Simulation summary

triclinic Ba8ScRh7F40 (P-1) was studied in r2SCAN, where its bulk modulus equals 56 GPa.

trigonal PbCu2SiS4 (P3221) was studied in r2SCAN+rVV10, where its ρ equals 5.16 g cm⁻³, its energy above the convex hull of competing phases equals 13 meV/atom and its atomization energy per atom equals 4.13 eV atom⁻¹. Measurements on PbCu2SiS4 (α, trigonal) find a density of 5.0664 g/cm³ (calculated from X-ray cell).